non-crystalline In–Ga–Zn oxide with [In]:[Ga]:[Zn] = 3:1:1, O atom (bonded to 4 In; 3.84 Å from the defect) at an O vacancy (charge 0; the missing O was bonded to 3 In and 1 Zn; nearest metals In at 1.8 Å, In at 2.1 Å, Zn at 2.4 Å, In at 2.4 Å and Ga at 2.9 Å) by r2SCAN (remark: such values missed their lab check; a learned potential made the glass; the sign means little, as η is near 1) => oxygen-17 quadrupolar coupling C_Q 1.73 MHz, quadrupolar asymmetry 0.94
bare Pt(111), C atom (in C9H15Pt; bonded to 3 H and Pt; 5.8 Å above the adsorbate-free surface's top heavy atom; one of 2 alike) of the adsorbed product of the step Pt(MeCp)Me3 → C9H15Pt* + H* (Pt(MeCp)Me3 dissociates at a C-H bond of the ring's methyl), coverage 0.94 per nm² by PBEsol ΔSCF on r2SCAN+rVV10 geometries (remark: not checked against measurements; the program warned about the relaxation's electronic state; the product may have lower forms; a charge-transfer final state, so the main line may lie higher) => C 1s BE shift (adsorbate-free surface WF added, ref. C bonded to 3 H and Pt in MeCpPtMe3 gas) 0.38 eV
gas-phase dissociative ionization e⁻ + PH(NEtMe)2 → P(NEtMe)2⁺ + H + 2 e⁻ by r2SCAN-D4//ωB97X-D3(BJ) (remark: not checked against measurements) => thermochemical reaction threshold ΔE(0 K) 8.44 eV
cubic La2O3 in Ia-3, interstitial Au by r2SCAN => nearest-neighbour Au–O distance, charge state +3 2.06 Å, nearest-neighbour Au–O distance, charge state +1 2.00 Å
amorphous indium-zinc oxide (1:3 In:Zn), Zn atom (bonded to 5 O at 1.93 to 2.45 Å), defect-free, quenched sample 7 by LAK on r2SCAN geometries (remark: such values missed their lab check; a learned potential made the glass) => C_Q(⁶⁷Zn) 30.0 MHz
gas-phase ion-pair formation e⁻ + NbF4(OiPr) → NbF3(OiPr)⁺ + F⁻ + e⁻ by r2SCAN-D4//ωB97X-D3(BJ) (remark: not checked against measurements) => thermochemical reaction threshold ΔE(0 K) 8.95 eV
ZrB2 (zirconium diboride) in P6/mmm, hexagonal, C in an interstitial position, most stable site, C next to 2 B by r2SCAN (remark: rough, from a coarse k-mesh) => relaxation volume 11.8 Å3
α-quartz SiO2(10-10) with 7.6 vicinal silanols per nm², ordered monolayer of the aminosilane C8H21NSi (O-H* + R-SiMe2(NMe2) → O-SiMe2R* + HNMe2, R = butyl), 2.55 molecules per nm², 2 per cell by r2SCAN+rVV10 on rev-vdW-DF2 geometries (remark: this kind of calculation missed its lab check; such changes were mostly too negative) => surface-dipole contribution to the work function change on coating (vacuum-level step, no band bending) -1.10 eV
conversion of one Mo(C6H6)2(g) with 6 NH3(g) to Mo(s), releasing 6 HCN(g) and 6 CH4(g) by RPBE//rev-vdW-DF2 (remark: this method missed its lab check, putting depositions too far uphill) => ZPE-uncorrected reaction energy (electronic energies only) 3.38 eV, Gibbs free energy of reaction at 200 °C and 1 bar partial pressure of each gas -1.32 eV, Gibbs free energy of reaction at 300 °C and 1 bar partial pressure of each gas -2.16 eV, Gibbs free energy of reaction at 400 °C and 1 bar partial pressure of each gas -2.98 eV
aqueous cleavage of the Si-H bond of Si(OSiH3)2(SiH3)-H (a cluster model of silicon's native oxide) by acid hydrolysis with H3O⁺, 3 further explicit waters, etchant at 1 mol/L, direct path with no adduct by ωB97M-V/SMD//B3LYP-D4 (remark: this method missed its lab check; probably too high, as the hydronium must stay beside the bond) => Gibbs free energy of the reactant complex relative to the separated reactants at 25 °C 44.2 kJ mol⁻¹, Gibbs free energy of activation for Si–O bond formation, Si–H bond cleavage and 3 H transfers at 25 °C relative to the separated reactants 122.6 kJ mol⁻¹, ΔG of the product complex vs. separated reactants (25 °C) -43.0 kJ mol⁻¹
monoclinic hafnium oxide, H in an interstitial position complexed with a Hf-site vacancy, net spin 1 μB at charge -2 and 0 μB at charge -3 by DD-r2SCAN (remark: one charge is never the lowest (negative U)) => (2-/3-) CTL above the VBM 2.08 eV, (2-/3-) CTL below the CBM 4.50 eV
non-crystalline In–Ga–Zn oxide with [In]:[Ga]:[Zn] = 2:3:1, In atom (bonded to 5 O; 3.73 Å from the defect) at an O vacancy holding one H (charge +1; as H on metal; the missing O was bonded to 2 In, 1 Ga and 1 Zn; nearest metals Ga at 2.1 Å, In at 2.2 Å, Zn at 2.3 Å, In at 2.9 Å and Ga at 3.5 Å) by r2SCAN (remark: such values missed their lab check, which had only other elements; a learned potential made the glass) => ¹¹⁵In quadrupolar coupling constant C_Q -229 MHz, quadrupolar asymmetry 0.37
amorphous gallium-zinc oxide (1:2 Ga:Zn), Zn atom (bonded to 4 O; to 5 O without the defect; 3.94 Å from the defect) at interstitial H (charge +1; as a hydroxyl; nearest metals Ga at 2.4 Å, Zn at 2.5 Å, Zn at 2.5 Å, Zn at 2.7 Å and Zn at 2.7 Å) by HSE06 on r2SCAN geometries (remark: such values missed their lab check; a learned potential made the glass; includes a lasting rearrangement of the glass) => C_Q(⁶⁷Zn) -16.1 MHz
β-Si3N4(0001) with 6.0 NH2 and 6.0 NH per nm², reaction Ni(CO)4 → Ni(CO)3* + CO (neutral ligand's displacement), 1.50 nm² cell by transition-state theory on HSE06-D3(BJ)//r2SCAN+rVV10 (remark: not checked against measurements) => common logarithm of the barrier-crossing frequency per free site, in s⁻¹, from the gas at 1 Torr and 100 °C -4.8, common logarithm of the barrier-crossing frequency per free site, in s⁻¹, from the gas at 1 Torr and 200 °C -3.1, common logarithm of the barrier-crossing frequency per free site, in s⁻¹, from the gas at 1 Torr and 300 °C -2.0, common logarithm of the barrier-crossing frequency per free site, in s⁻¹, from the gas at 1 Torr and 400 °C -1.2, log10 k (s⁻¹) for barrier crossing from the adsorbed state, 100 °C 1.1, log10 k (s⁻¹) for barrier crossing from the adsorbed state, 200 °C 3.9
alpha-alumina, Y atom occupying an Al lattice site complexed with a Ga atom occupying an Al lattice site, charge -1, spin 1/2, about C1 symmetry, nucleus: O with 3 Al at 1.82 to 2.01 Å, 2.27 Å from the atom with the most spin by HSE06 (remark: this charge is never the stable one) => isotropic hyperfine interaction with the oxygen-17 nucleus -78.9 MHz, axial component of the ¹⁷O hyperfine tensor, (A∥ − A_iso)/2 -8.57 MHz, ¹⁷O CQ 2.20 MHz, η_EFG 0.74, N↑ − N↓ in the atom's Voronoi cell 0.063 electrons, s contribution to the site's PAW-sphere spin magnetisation 0.009 electrons
metathesis reaction SiH2I2 + SiCl(CH3)3 → SiHClI2 + SiH(CH3)3 in the gas phase by transition-state theory with Eckart tunneling on ωB97M-V//ωB97X-D3(BJ) (remark: not checked against measurements) => log₁₀ of the second-order rate constant (cm³ molecule⁻¹ s⁻¹) in the infinite-pressure limit at 100 °C -39.7, log₁₀ of the second-order rate constant (cm³ molecule⁻¹ s⁻¹) in the infinite-pressure limit at 200 °C -34.5, log₁₀ of the second-order rate constant (cm³ molecule⁻¹ s⁻¹) in the infinite-pressure limit at 300 °C -31.1, log₁₀ of the second-order rate constant (cm³ molecule⁻¹ s⁻¹) in the infinite-pressure limit at 400 °C -28.8